With r2SCAN, we obtain for S12 Tl5 Y3 (C2) (remark: the magnetic order is undecided) a net magnetic moment of 0.0 μB/atom.
Experiment gives O3 Ti1 Y1 (phase not stated) a saturation moment per atom of 0.168 μB (4.2 K, b and c are easy axes, magnetization). Calculations on O3 Ti1 Y1 (Cc) with r2SCAN+U (remark: the magnetic order is undecided) yield a net magnetic moment of 0.1 μB/atom.